Calculated properties

Formula & Space group & Functional & E$_{form}$ [eV/atom] \\
\hline
hexagonal Zr$_3$Ir$_2$AuAl$_3$ & #189 & r2SCAN & -0.89 \\